Computed values

Task: estimate the HSE06 result for Cs2Bi2O5 [P1].
Answer: net magnetization 0.0 μB/atom